{"formula": "YScNi2", "sg": "Fm-3m", "xc": "DFT (r2SCAN)", "interband imaginary permittivity ε″ at 3 eV": 11, "interband imaginary permittivity ε″ at 5 eV": 6.9}